With HSE, we obtain for HgMg2S3 [Fdd2, orthorhombic] (remark: doubtful: it includes the strain energy of another functional's geometry) a formation energy from the elements of -1.10 eV atom⁻¹.
Calculations on a neutral Hf vacancy (site 3 of 3) in Hf5Co4Pd [P4/mmm] (40-atom cell, from the pure elements) with GGA-PBEsol yield a ΔE_f of 2.27 eV.